Computed values

Compound, Case, Theory, Remark, "Intrinsic coercive field from max. dE/dP along the path, forward switching [MV/cm]", "Ideal coercive field from the steepest point of the switching energy profile, backward [MV/cm]"
wurtzite GaN with Zn on 8.33% of the cation sites and Nb on 4.17% of the cation sites, "stress-free, one quasi-random Ga42Zn4Nb2N48 cell, uniform polarization reversal through the layered hexagonal structure", DFT (PBEsol), the same calculation in r2SCAN+rVV10 missed its lab check; real films switch at far lower fields, 31.7, 32.6
"Pca2_1 ZrO2:(Ga,Sc) with 3.12% Ga and 3.12% Sc on the cation sublattice and 1.56% charge-compensating V_O on the O sublattice", "zero stress, single Zr30GaScO63 SQS, homogeneous polarization switching via the tetragonal phase", DFT (LDA), the same calculation in r2SCAN+rVV10 missed its lab check; real films switch at far lower fields, 10.1, 8.3
"polar orthorhombic (Pca21) ZrO2 with La on 6.25% of the cation sites, Al on 6.25% of the cation sites and compensating vacancies on 3.12% of the O sites", "stress-free, one quasi-random Zr28La2Al2O62 cell, uniform polarization reversal with the polar and spacer layers swapping roles", r2SCAN+rVV10, this method missed its lab check; the polar phase is strongly distorted; includes an atom's hop to another site; real films switch at far lower fields, 9.5, 9.9
"V,N-codoped polar orthorhombic Hf0.5Zr0.5O2 (Pca2₁) with V on 6.25% of cation sites and N on 3.12% of anion sites", "zero stress, single Hf15Zr15V2O62N2 SQS, homogeneous polarization switching via the tetragonal phase", r2SCAN+rVV10, this method missed its lab check; real films switch at far lower fields, 11.0, 16.0
"Ti-substituted Pca2₁ Hf0.5Zr0.5O2, 12.5% of cation sites", "stress-free cell, one SQS of composition Hf14Zr14Ti4O64, uniform +P to -P reversal, polar ↔ spacer layers", r2SCAN+rVV10, this method missed its lab check; another path to the same state is lower; real films switch at far lower fields, 10.2, 10.3
polar Pca2₁ phase of ZrO2 with 6.25 cat.% Y and 6.25 cat.% Nb, "(001) layer under equibiaxial strain of 0%, one Zr28Y2Nb2O64 special quasi-random cell, domain-wall-free switching through Pbcm with oxygen displaced across the cation layers", r2SCAN+rVV10, this method missed its lab check; real films switch at far lower fields, 13.7, 13.7
wurtzite AlN with Dy on 16.7% of the cation sites, "stress-free, one quasi-random Al40Dy8N48 cell, uniform polarization reversal through the layered hexagonal structure", DFT (LDA), the same calculation in r2SCAN+rVV10 missed its lab check; real films switch at far lower fields, 24.4, 24.1
polar orthorhombic (Pca21) Hf0.5Zr0.5O2 with Sc on 6.25% of the cation sites and compensating vacancies on 1.56% of the O sites, "(111) film at -2% biaxial strain, one quasi-random Hf15Zr15Sc2O63 cell, uniform polarization reversal with the polar and spacer layers swapping roles", DFT (LDA), the same calculation in r2SCAN+rVV10 missed its lab check; real films switch at far lower fields, 9.7, 8.3